DFT results

Calculations on ZrPdAuPb [No. 216] with PBEsol yield a DOS within ~0.2 eV of EF of 0.417 states/eV per atom and an avg. Fermi velocity vF of 6.592 10⁵ m/s.